Calculated properties

Crystal; Case; Functional; Remark; Result
α-cristobalite SiO2(101) slab with single (Q3) silanols at a coverage of 4.9 nm⁻²; "C atom (in C5H14OSbSeSi; bonded to 3 H and C) of the adsorbed product of the step O-Sb(OEt)2* + Se(SiMe3)2 → O-Sb(OEt)(Se(SiMe3))* + SiMe3(OEt) (earlier: Sb(OEt)3 binds at O-H and loses OEt as EtOH), θ = 0.61 nm⁻²"; PBEsol ΔSCF on r2SCAN+rVV10 geometries; "its lab check passed, but had no case like this; the product may have lower forms; less sure, as electrons probably drifted into a level that the hole pulls down"; C 1s binding energy (referenced to the vacuum level of the adsorbate-free surface, calibrated to one measured line) 290.26 eV
zinc-blende gallium phosphide; Si_Ga–Si_Ga pair, charge +1, C2v symmetry, local vibrational mode: the 3rd highest of 6, shared by the defect's Si and Si; HSE06 at r2SCAN's lattice; -; harmonic mode frequency ω (64-site supercell, Brillouin zone sampled at one point) 462 cm^-1
bare MgO(100) slab; one impact of a neutral 50 eV Ar atom, normal-incidence trajectory aimed 0.1 Å off the highest atom (O), 0.09 Å from O at the top and 0.10 Å from Mg at depth 2.1 Å below the top, slab at 0 K, at the moment the force on the projectile is greatest; PBEsol on r2SCAN geometries; "not checked against measurements; one trajectory, not a mean"; potential energy relative to the slab at rest and the projectile at infinity 16.79 eV
γ-InSe (R3m) with Si on 6.25% of the In sites (1.1×10²¹ cm⁻³); bulk layered crystal, periodic array of neutral dopants, site beside 3 Se and 1 In (in its layer's upper half, along z), at the undoped r2SCAN+rVV10 lattice, site symmetry 3m, no spin-orbit coupling; HSE06 on r2SCAN+rVV10 geometries; "this method missed its lab check; another form is close in energy, and other methods may prefer it; the sampled k-points may miss some valleys"; "shift of the absorption edge to higher energy in the dopant-free host with the same number of extra electrons in jellium 0.990 eV; electron effective mass from the plasma frequency (undoped host in jellium, same n) 0.381 m0; unscreened Drude plasma energy with the dopants replaced by jellium at the same free-electron density 1.96 eV"
Al(EtCp)(CH3)2 adsorbed on Al-terminated Ni2Al3(10-11); -; detailed balance with unit sticking on optB88-vdW//rev-vdW-DF2; "the same calculation in rev-vdW-DF2 missed its lab check on binding energies; an adsorbate's ring lies on the surface, and has nearly left its metal"; "log10 of the desorption rate constant in s⁻¹ at 200 °C -2.8; log10 of the desorption rate constant in s⁻¹ at 300 °C 0.9; log10 of the desorption rate constant in s⁻¹ at 400 °C 3.6"
PtCl2(CO)2 + GeH3 → PtCl(CO)2 + GeH3Cl TS (abstraction, gas phase); along the doublet reaction coordinate; ωB97X-D3(BJ); -; "magnitude of the imaginary wavenumber 108 cm^-1; length of the additional Pt-Ge bond between the two reactants 2.62 Å; Mayer bond order of the additional Pt–Ge bond between the two reactants 0.43; length of the additional Cl-Ge bond between the two reactants 3.17 Å; Mayer bond order of the additional Cl–Ge bond between the two reactants 0.12; q_Hirshfeld (first reactant fragment) -0.08 e"
SiBr2N(CH3)2* dissociation into SiBrN(CH3)2* + Br* on ScSi(010) (Sc/Si termination, c < a < b setting); -; harmonic transition-state theory on optB88-vdW//rev-vdW-DF2; "the same calculation in rev-vdW-DF2 missed its lab check on barriers; a reactant or product has no intact minimum; further bonds break past the saddle"; "200 °C forward rate constant, log10(k/s⁻¹) 11.8; 300 °C forward rate constant, log10(k/s⁻¹) 12.0; 400 °C forward rate constant, log10(k/s⁻¹) 12.1"
rearranged form of amorphous HfO2 with F, then modified (O replaced by 2 F: 1.7 per nm²); recoil ejection of HfF from the surface, kick along the outward normal to the group HfF as a whole, which has 1 Hf-O and 6 Hf-F bonds to the surface and whose Hf lies 1.76 Å below the highest atom, 1.19 nm² cell at 0 K; r2SCAN; a learned potential made the glass; mean Bader charge ⟨q_O⟩ of its bonding partners before the recoil -1.31 e
reaction in which aqueous acid, as H3O⁺, hydrolyzes the Mo–N bond of a MoO2(OH)-NHMoO2OH cluster mimicking an oxidized molybdenum nitride surface; explicit solvation by 3 extra waters, 1 molar etchant, hydrolytic mechanism; r2SCAN-D4/SMD//B3LYP-D4; "this method missed its lab check; the change with temperature is unreliable; the metal has fewer neighbors than in many solids, so may react far more easily than its film; the metal may hold too few waters; ωB97M-V's barriers on metals are below measured ones; forms with a further bridge, which can be much lower, were left out"; "log10(k_Eyring/s⁻¹) per bond at 80 °C with 1 mol/L etchant 7.5; log10(k_Eyring/s⁻¹) per bond at 160 °C with 1 mol/L etchant 6.5"
Si52N56H16 supercell representing Si-rich amorphous SiN:H with 13 at% H; reaction Si-N + HBr → Si-Br + H-N of one molecule with one Si-N bond, attack at Si bearing 1 H and 3 N, one 1.75 Å bond chosen as representative, leaving N attached to 3 Si with its other bonds 108° and 133° from it; PBE0-D3(BJ) on r2SCAN+rVV10 geometries; the glass is a bond-switching model; "theoretical band gap E_g at Γ of the pristine host (no molecule present) 4.08 eV; theoretical band gap E_g of the simulation cell (Γ point, pre-reactive complex) 4.04 eV; theoretical zone-center band gap of the reacted supercell 4.06 eV"
amorphous 1:1:4 indium-gallium-zinc oxide; "Zn atom (bonded to 5 O; 3.92 Å from the defect) at an O vacancy holding one H (charge +1; as H on metal; the missing O was bonded to 1 Ga and 2 Zn; nearest metals Ga at 1.8 Å, Zn at 2.1 Å, Zn at 2.8 Å, Zn at 3.2 Å and Zn at 3.3 Å)"; r2SCAN; "not checked against measurements; a learned potential made the glass; without the cell's charged background, about 0.2 eV higher per unit of positive charge; with the core hole its sign may differ"; "ΔE_B(Zn 1s, initial state) with respect to the pristine-film Zn average 0.18 eV; Zn 1s BE shift (initial state only, same atom, defective minus pristine) 0.05 eV"
bare Mo(110) surface; ordered monolayer of the phosphonic acid C11H26NO3P (R-PO(OH)2 → RPO3H* + ½ H2, R = 11-aminoundecyl), coverage 4.09 molecules nm⁻², 2 per surface cell; BEEF-vdW on rev-vdW-DF2 geometries; not checked against measurements; "reaction energy per molecule relative to the uncoated surface and gas-phase molecules (negative = favorable) -3.08 eV; Φ_bare 4.80 eV"
amorphous In-Zn oxide (In:Zn = 2:1); "O atom (bonded to 3 In; 3.15 Å from the defect) at an O vacancy holding one H (charge -1; as H on metal; the missing O was bonded to 3 In; nearest metals In at 1.7 Å, In at 1.9 Å, In at 2.2 Å, In at 3.3 Å and In at 3.7 Å)"; LAK on r2SCAN geometries; "such values missed their lab check; a learned potential made the glass; it may ionize in a larger cell; metals trap two of the electrons, and in HSE06 such forms are almost never as stable as charge +1"; ¹⁷O quadrupole coupling C_Q (eQV_zz/h) 4.01 MHz
MgZnO2 (Pmc2₁) with 6.25% Al substitution for Mg (1.3×10²¹ cm⁻³); neutral dopants arranged periodically in an ordered alloy, fixed undoped r2SCAN cell, without spin-orbit interaction; TASK on r2SCAN geometries; not checked against measurements; impurity scattering potential for electrons (rms matrix element times cell volume) at q = 0.74 Å⁻¹ and 1.26 eV from the conduction band edge 36 eV Å³
hydroxylated rutile SnO2(110) with terminal OH groups at 4.7 per nm² and bridging OH groups at 4.7 per nm²; "C atom (in C2H6Al; bonded to 3 H and Al; one of 2 alike) of the adsorbed product of the step O-H* + AlMe3 → O-AlMe2* + CH4, θ = 0.78 nm⁻²"; HSE06 ΔSCF on r2SCAN+rVV10 geometries; "its lab check passed, but had no case like this; the product may have lower forms"; C 1s binding energy (referenced to the vacuum level of the adsorbate-free surface, calibrated to one measured line) 288.09 eV
OH/H-terminated Ge(100)-(2×1) (one of each per dimer, all OH on the same side of the dimer row); band of the O-H stretch of weakly hydrogen-bonded OH bonded to Ge (one mode per cell) at the reacting site after the step O-H* + HfCl4 → O-HfCl3* + HCl, A_cell = 1.3 nm²; r2SCAN+rVV10; the product may have lower forms; "average length of the stretching bonds 0.969 Å; Cartesian interatomic force constant along the bond 47.5 eV/Å²; d_HB(H···O) 2.53 Å"